compound  space group  system  method  cell volume per atom [Å³/atom]
orthorhombic Ce2HfO6  Immm  +3% [100] uniaxial strain  PET-OMat-S (machine-learned potential)  12.8